{"compound": "bare InAs(111)B surface in its (2×2) phase", "system": "neutral Si atom on In's site, 1.92 nm² cell", "method": "r2SCAN+rVV10", "remark": "this method missed its lab check", "total-energy difference E_2nd layer − E_6th layer [eV]": -0.34, "segregation energy from layer 6 to layer 4, negative if favorable [eV]": 0.13}